DFT results

RhPd, (0001)-oriented slab, ~9 Å slab cut parallel to {0001} of the hexagonal parent structure, with Li occupying the outermost Pd sites
functional: PBEsol+SOC
work function: 3.58 eV

Sr₄PSbICl in P2/m
functional: DFT (PBEsol)
formation energy: -1.50 eV per atom

RuPdGeSi in Pmn21, (010) surface, 11.3 Å film
functional: DFT (PBEsol)
remark: doubtful
work function: 4.79 eV

Sr₂LaYO₈ in Cm
functional: SevenNet-l3i5 (machine-learned potential)
formation energy: -2.35 eV per atom

Mg2Au4AgAl in R-3m, neutral Mg-on-Al antisite, 32-atom cell, from the pure elements
functional: DFT (PBEsol)
formation energy: -0.20 eV

ordered Ge₀.₃₇₅Si₀.₆₂₅ in I4̄2m
functional: OFR2
remark: doubtful: it includes the strain energy of another functional's geometry
formation energy: 0.01 eV per atom

Rh₃Pb in Fmmm
functional: DFT (r2SCAN)
elastic Debye temperature: 299.6 K

Mg₅TiIr₆ in Immm
functional: r²SCAN+D3(BJ)
density of states within about 0.4 eV of the Fermi level: 0.474 states/eV per atom

SrAuP in P2₁3
functional: SevenNet-0 (machine-learned potential)
bulk modulus: 52 GPa

cesium strontium fluoride (CsSrF₃) in Pm3̄m
functional: hybrid DFT (HSE06)
theoretical widest gap near the Fermi level: 8.324 eV
theoretical gap between filled and empty levels: 8.324 eV

Mg₂Rh₉Zn in P4/mmm, Rh-site Cu (site 1 of 4), 1-in-36 replacement
functional: PET-MAD-S 1.6 (machine-learned potential)
substitution energy: -0.16 eV

β-KP₂SbSe₆, neutral missing Se atom (site 3 of 6), 40-site supercell, all Δμ = 0 relative to the elemental phases
functional: MACE-MPA-0 (machine-learned potential)
formation energy: 0.74 eV

Pd₃Te₂ in Ibam, (010) surface, 21.9 Å slab
functional: PET-OMat-S (machine-learned potential)
surface energy: 0.27 J/m²

Hf₄NiGe in I422
functional: MS-PBEl
density of states within about 0.4 eV of the Fermi level: 1.065 states/eV per atom

UPt3 in P63/mmc, (0001) surface, 7.4 Å film
functional: PBEsol+SOC
work function: 4.48 eV

MgRuAs in P6̄2m, (101̄0) surface, 17.3 Å slab
functional: rMS-RPBEl
theoretical band gap: 0.00 eV

La₃NiSi₃ in Imm2, (010) surface, 6.5 Å slab
functional: hybrid DFT (HSE06)
density of states within about 0.2 eV of the Fermi level: 0.891 states/eV per atom

Mn₃Fe₄ in R3m, (112̄0) surface, 4.9 Å slab
functional: MEAM (force field)
remark: not the ground state
surface energy: 1.93 J/m²

U₂PtC₂ in I4/mmm, U-site Sr, 1-in-10 replacement
functional: DFT (LDA)
density of states within about 0.4 eV of the Fermi level: 1.858 states/eV per atom
spin polarisation near the Fermi level: 40.76 %
net spin moment of the cell: 8.262 μB
largest spin moment on one atom: 0.793 μB

ordered Ga₀.₅Al₀.₅Se₀.₅S₀.₅ in P3m1, 2D sheet, 1-layer-thick film
functional: HSE06+D3
theoretical band gap: 2.88 eV

CaYAuSn in F4̄3m, Ca-site Zr, 25% Zr-doped
functional: r²SCAN+SOC
density of states within about 0.4 eV of the Fermi level: 0.545 states/eV per atom

MgZn₂Ga₂O₆ in Cm
functional: HSE06@PBE
theoretical band gap: 3.03 eV

MgCdHgTe3 in Cm, (010) surface, 6.9 Å film
functional: SCAN+rVV10
remark: doubtful: it includes the strain energy of another functional's geometry
surface energy: 0.35 J/m²

Ca₂WO₅ in C2, Ca-site Cd, 1-in-8 replacement
functional: vdW-DF2
theoretical widest gap near the Fermi level: 3.462 eV
theoretical gap between filled and empty levels: 3.462 eV

Al₃N₂As in P3m1
functional: DFT (LDA)
density of states within about 0.4 eV of the Fermi level: 0.124 states/eV per atom

ordered Cd₀.₅Zn₀.₅In₂O₄ in C2/m
functional: GW (G0W0@r²SCAN)
theoretical widest gap near the Fermi level: 1.469 eV
theoretical gap between filled and empty levels: 1.469 eV

Zr₂NbAg, (110)-oriented slab, about 7 Å thick, with gold in place of the outermost silver
functional: DFT (LDA)
theoretical band gap: 0.00 eV

Cd₂Zn₄S₃Se₃ in P3m1, neutral Zn-on-Se antisite (site 1 of 3), 48-atom simulation cell
functional: DFT (r2SCAN)
mean outward shift of the defect site's first shell of neighbours: 0.049 Å
largest shift of a host atom: 0.142 Å

Hf3ZrNb2N6 in P-6m2, neutral Hf vacancy (site 2 of 2), 48-atom cell
functional: DFT (PBEsol)
density of states within about 0.4 eV of the Fermi level: 0.337 states/eV per atom

Au₄Cu₂LiZn₂ in C2/m
functional: PET-OMAD-S (machine-learned potential)
formation energy: -0.22 eV per atom

kesterite copper zinc germanium sulfide in I4̄, Cu-site Pb (site 1 of 2), 1-in-8 replacement
functional: DFT (r2SCAN)
substitution energy: 2.45 eV

In₃Ga₅NAs₇ in P1
functional: DFT (r2SCAN)
density: 5.962 g/cm³
mean distance to the nearest neighbour: 2.361 Å
lattice constant a: 6.992 Å
lattice constant b: 6.998 Å
lattice constant c: 7.010 Å
mean distance from Ga to its nearest neighbour: 2.211 Å